Calculated properties

Task: estimate the DFT (PBEsol) result for the (101) facet of Pd₄Bi₃ (space group I4/mmm) (thickness t = 7.0 Å).
Answer: theoretical VBM–CBM gap 0.0 eV